{"formula": "Rb4PdO3", "sg": "Imma", "xc": "r2SCAN meta-GGA", "net magnetization [μB/atom]": 0.00}